Computed values

WNbS4 (P-6m2) / DFT-LDA / volume: 17.6 Å³/atom
Sn3TiO8 (Immm) / rigid-ion Morse (force field) / volume: 11.6 Å³/atom
ZnCaO2 (P3m1) / rigid-ion Morse (force field) / volume: 15.0 Å³/atom
zirconium diselenide (P42/nmc) / GGA-PBE / volume: 24.6 Å³/atom